Computed values

Crystal & Symmetry & Method & Double refraction at 589 nm (if that is longer than the direct-gap wavelength) & sub-direct-gap refractive index n(589 nm) \\
\hline
MoO2Cl2 & R32 & r2SCAN with independent particles and HSE06's gap, at 589 nm & 0.314 & 2.13 \\